Calculated properties

Compound; Symmetry; Case; Functional; E_vac − E_F [eV]
ScW2Mo; P4/nmm; (001) surface; DFT-PBEsol; 2.95
BaHfTe₂; P6₃/mmc; (101̄2) surface; r2SCAN+rVV10; 2.75
BaPtAs; P-6m2; (11-20) surface; DFT (r2SCAN); 3.25
WB3; P-6m2; (11-20) surface; DFT (r2SCAN); 4.50
Zr₈C₇Sb₂; P3̄m1; (0001) surface; DFT-PBEsol; 4.92
WTc₃; P6₃/mmc; (101̄0) surface; DFT (r2SCAN); 4.52
Ti₂Mo₂Tc₂Al; R3̄m; (101̄4) surface; DFT (r2SCAN); 4.00
Ca2Pd6Si; R-3m; (10-17) surface; DFT (r2SCAN); 4.24
ZnAl3; Pm-3m; (221) surface; DFT (r2SCAN); 4.10
MgAl₂Ta₂WN₆; Cmcm; (3 1 0) surface; DFT (r2SCAN); 3.65
LaMgSn; Pnma; (1 1 2) surface; DFT (r2SCAN); 3.46
tantalum phosphide (TaP); P6₃/mmc; (101̄2) surface; DFT (r2SCAN); 4.24